Computed values

CaPt$_{3}$P in No. 107; DFT (PBEsol); bulk modulus: 166 GPa
CaAg$_{4}$Sb$_{2}$ in No. 166; PET-OMAD-S (machine-learned potential); bulk modulus: 61 GPa